r2SCAN+rVV10//rev-vdW-DF2 gives the reaction Mo(CH2CHCH2)Cp(CO)2* → Mo(CH2CHCH2)Cp(CO)* + CO* on Mo(321) (remark: the same calculation in rev-vdW-DF2 missed its lab check) an apparent activation energy relative to the gas-phase reactant of -5.85 eV.
optB88-vdW//rev-vdW-DF2 predicts that ScI3* dissociation to ScI2* and I* on the Al/Sc-terminated Al3Sc(111) surface with 10.3 preadsorbed Sc atoms per nm² (1.16 nm² cell) (remark: the same calculation in rev-vdW-DF2 missed its lab check on clean surfaces' barriers; the saddle has no imaginary mode on a rigid slab) has an apparent activation energy relative to the gas-phase reactant of -4.32 eV and a transition-state energy relative to that on the clean surface, both referenced to the gas phase of -1.38 eV.
RPBE//rev-vdW-DF2 gives the reaction RuCl2(CO)3* → RuCl2(CO)2* + CO* on Ru/Si-terminated CsCl-type RuSi(110) precovered with 5.1 Cl per nm² (0.97 nm² cell) (remark: the saddle has no imaginary mode on a rigid slab; the layer rearranges into a higher form than its reference, and a lower one may exist) an apparent activation energy relative to the gas-phase reactant of 1.17 eV and a transition-state energy relative to that on the clean surface, both referenced to the gas phase of 2.00 eV.
r2SCAN+rVV10//rev-vdW-DF2 predicts that the reaction AlCpCl2* → AlCpCl* + Cl* on Al-terminated NiAl(100) (remark: the same calculation in rev-vdW-DF2 missed its lab check) has an apparent activation energy relative to the gas-phase reactant of -2.87 eV.
RPBE//rev-vdW-DF2 gives the reaction CH3CH(CH3)OH* → CH3CH(CH3)O* + H* on Ir(111) precovered with 1.9 hfac per nm² (1.61 nm² cell, hfac: hexafluoroacetylacetonate) (remark: any barrier to entering the layer is left out) an apparent activation energy relative to the gas-phase reactant of 1.32 eV.
rev-vdW-DF2 predicts that HCOOH* → HCOO* + H* on acac-precovered Rh(111) (1.3 acac/nm²) (1.57 nm² cell, acac: acetylacetonate) (remark: this method missed its lab check on clean surfaces' barriers; any barrier to entering the layer is left out) has an apparent activation energy relative to the gas-phase reactant of -0.41 eV.
rev-vdW-DF2 gives Mo(C6H6)2_ads → Mo(C6H6)_ads + C6H6_ads on Mo2N(001) (β phase, Mo/N surface termination) (remark: this method missed its lab check; the path may rise further; a lower path, on which other bonds change too, may exist; only an estimate, as no saddle converged) an apparent activation energy relative to the gas-phase reactant of -0.43 eV.
RPBE//rev-vdW-DF2 gives CH3CH2I* → CH2CH2I* + H* on Ru(0001) precovered with 9.8 CO/nm² (1.02 nm² cell) (remark: any barrier to entering the layer is left out; only an estimate, as no saddle converged; further bonds break past the saddle) an apparent activation energy relative to the gas-phase reactant of 2.07 eV.
r2SCAN+rVV10//rev-vdW-DF2 gives the reaction H2* → 2 H* on Al-terminated Al3Ti(110) precovered with 11.4 Cl per nm² (1.4 nm² cell) (remark: the same calculation in rev-vdW-DF2 missed its lab check on clean surfaces' barriers; the layer has a lower arrangement that the search missed; the barrier may be far too high, as the path may not begin at the reactant's lowest pose; the surface itself rearranges; may include a further rebuilding of the surface; a lower path may have been missed; DFT didn't follow the whole path) an apparent activation energy relative to the gas-phase reactant of 0.65 eV.
RPBE//rev-vdW-DF2 gives the reaction Al(C2H5)3* → Al(C2H5)2* + C2H5* on Al-terminated γ-TiAl(110) precovered with 3.7 N(CH3)2 per nm² (1.37 nm² cell) (remark: the barrier may be far too high, as the path may not begin at the reactant's lowest pose; the layer rearranges into a higher form than its reference, and a lower one may exist; getting through the layer probably has a higher barrier) an apparent activation energy relative to the gas-phase reactant of 2.13 eV.
RPBE//rev-vdW-DF2 predicts that the reaction Al(N(CH3)2)2(Cp)* → Al(N(CH3)2)(Cp)* + N(CH3)2* on Al/Cu-terminated θ-CuAl2(101) has an apparent activation energy relative to the gas-phase reactant of -0.15 eV.
rev-vdW-DF2 gives the reaction Al(N(CH3)2)2(Cp)* → Al(N(CH3)2)2* + (Cp)* on Al/Cu-terminated η2-CuAl(001) (axes b < c < a) (remark: this method missed its lab check; the barrier may be too low, as DFT didn't follow the whole path) an apparent activation energy relative to the gas-phase reactant of -2.42 eV.
rev-vdW-DF2 predicts that the reaction Si2Cl6* → 2 SiCl3* on Si-terminated NbSi2(10-12) precovered with 6.5 CH3 per nm² (1.53 nm² cell) (remark: this method missed its lab check on clean surfaces' barriers; the surface itself rearranges; the layer rearranges into a higher form than its reference, and a lower one may exist; may include a further rebuilding of the surface; any barrier to entering the layer is left out; further bonds break past the saddle) has an apparent activation energy relative to the gas-phase reactant of 1.27 eV.
optB88-vdW//rev-vdW-DF2 predicts that the MoSi2(112) surface reaction MoF5* → MoF4* + F* (tetragonal structure, Si-terminated slab, 14.5 at./nm² of preadsorbed F) (1.24 nm² cell) (remark: the same calculation in rev-vdW-DF2 missed its lab check on clean surfaces' barriers; the layer has a lower arrangement that the search missed; the surface itself rearranges; counts from the reactant's rearranged layer; the top may be too high, as its layer is in a higher form than the reactant's; may include a further rebuilding of the surface) has an apparent activation energy relative to the gas-phase reactant of 0.62 eV.
RPBE//rev-vdW-DF2 predicts that Si3H8(ads) → SiH3SiH2(ads) + SiH3(ads) on the Si-terminated (111) surface of CoSi2 at a CO precoverage of 3.6 nm⁻² (1.12 nm² cell) has an apparent activation energy relative to the gas-phase reactant of 1.65 eV and a transition-state energy relative to that on the clean surface, both referenced to the gas phase of 0.39 eV.